Calculated properties

[HSE06-D3(BJ)//r2SCAN+rVV10 with a ωB97M-V cluster correction] α-quartz SiO2 (10-10) slab, vicinal silanol coverage 7.6 nm⁻², etch step (*O)3Si(OH) + H2O(g) + H2O(g) → (*O)2Si(OH)2 + *OH + H2O(g) (H2O breaking the Si-O back bond, with a second H2O as the proton's relay), 1.31 nm² cell (remark: not checked against measurements): E_coads (both molecules before reaction, negative when bound) = -1.24 eV, E(separated products) − E(separated reactants) = 1.86 eV, reaction energy before product desorption (relative to isolated reactants) = 1.13 eV
[RPBE//r2SCAN+rVV10] Si3N4 (amorphous, surface NH2: 4.3 nm⁻², surface NH: 4.3 nm⁻²), etch step (*N)2(*NH)Si(NH2) + HF(g) + NH3(g) → (*N)2(*NH)SiF + NH3(g) + NH3(g) (HF replacing NH2, with NH3 as the proton's relay), at the Si that starts bonded to N at 1.71, N at 1.71, N at 1.81 and N at 1.85 Å, whose 1.71 Å bond breaks, 1.16 nm² cell (remark: not checked against measurements; a proton is already shared or passed in the adsorbed state; one patch of a glass that a learned potential made; one site of one small amorphous model; the surface is metastable, as it has a lower form): E_coads (both molecules before reaction, negative when bound) = -0.92 eV
[r2SCAN+rVV10] Ge(100)-2×1 with each dimer capped by one OH and one H and all OH aligned along one side of the row, etch step (*Ge)2(*GeH)Ge(OH) + H2O(g) + H2O(g) → (*Ge)2Ge(OH)2 + *GeH2 + H2O(g) (H2O breaking the Ge-Ge dimer bond, with a second H2O as the proton's relay), at the Ge that starts bonded to O at 1.80, Ge at 2.44, Ge at 2.45 and Ge at 2.51 Å, whose 2.51 Å bond breaks, 1.28 nm² cell (remark: not checked against measurements): E_coads (both molecules before reaction, negative when bound) = -1.43 eV, E(separated products) − E(separated reactants) = -0.19 eV, reaction energy before product desorption (relative to isolated reactants) = -0.80 eV, desorption energy E_des of the volatile product = 0.61 eV
[HSE06-D3(BJ)//r2SCAN+rVV10] Si(110) with a monolayer of H (one on each outermost Si atom), etch step (*Si)(*SiH)SiF2 + HF(g) + HF(g) → (*Si)SiF3 + *SiH2 + HF(g) (HF breaking the Si-Si chain bond, with a second HF as the proton's relay; once the site has reacted with 1 HF), 1.25 nm² cell (remark: not checked against measurements): E_coads (both molecules before reaction, negative when bound) = -0.61 eV, net energy change from separated reactants to separated products at the best site located = -0.69 eV
[rev-vdW-DF2//r2SCAN+rVV10] Si0.5Ge0.5(100) with each Si–Ge dimer capped by OH at Si and H at Ge, alternating sides along the row, etch step (*GeH)(*Si)2Si(OH) + HF(g) + HF(g) → (*Si)2SiF(OH) + *GeH2 + HF(g) (HF breaking the Si-Ge dimer bond, with a second HF as the proton's relay), at the Si that starts bonded to O at 1.66, Si at 2.35, Si at 2.36 and Ge at 2.47 Å, whose 2.47 Å bond breaks, 1.22 nm² cell (remark: not checked against measurements; one random arrangement of the alloy): E_coads (both molecules before reaction, negative when bound) = -1.38 eV, E(separated products) − E(separated reactants) = -1.33 eV, net energy change from separated reactants to separated products at the best site located = -1.39 eV, reaction energy before product desorption (relative to isolated reactants) = -1.74 eV, desorption energy E_des of the volatile product = 0.41 eV